{"compound": "ordered W0.5Mo0.5Te2", "space_group": "Cm", "method": "PBE+D3(BJ)", "E_f [eV atom⁻¹]": -0.2}